Simulation summary

- CsO3Br [R3m]: DFT (PBEsol) hole mass (harmonic mean over directions) 1.859 m_e